Calculations on NaZrS2 (R-3m, #166) with r2SCAN+SOC yield a density of states within about 0.2 eV of the Fermi level of 0.407 states/eV per atom and a mean Fermi velocity of 5.032 10⁵ m/s.
Calculations on the (10-11) CoNi surface (P-3m1, #164) (8.2 Å thick film) with hybrid DFT (HSE06) (remark: doubtful: the cells may be in different spin or electronic states, so their differences needn't come from the stated change) yield a density of states within about 0.2 eV of the Fermi level of 0.224 states/eV per atom, a spin polarisation near the Fermi level of -5.46 % and a largest spin moment on one atom of 2.199 μB.
Calculations on the (100) surface of ScPt2Si2 (P4/nmm) (7.7 Å film) with DFT (PBEsol) yield a density of states within about 0.2 eV of the Fermi level of 0.656 states/eV per atom.
Calculations on a (100) film of Ag3Sn (about 9 Å thick ({11-20} on the underlying hexagonal axes), with Pd for the outermost Ag) with hybrid DFT (HSE06) (remark: doubtful) yield a density of states within about 0.2 eV of the Fermi level of 0.299 states/eV per atom.